crystal; space group; functional; volume [Å³/atom]
rubidium europium bromide Rb2EuBr5; Pnma; r²SCAN+rVV10; 33.2